First-principles data

Q: What does r2SCAN meta-GGA give for Li2Cu2PoO6 (C2/m)?
A: The atomic volume is 12 Å^3/atom.

Task: estimate the r2SCAN meta-GGA result for Sr3Rh4Ga4 (I-43m).
Answer: atomic volume 21 Å^3/atom